Simulation summary

Within DFT (r2SCAN), the Ru_Rh + O_i defect complex in Rh (rhodium) [Fm-3m] (108-atom host supercell) (remark: not checked against measurements) is found to have a binding energy (of the most stable configuration found, positive if they attract) of 0.140 eV.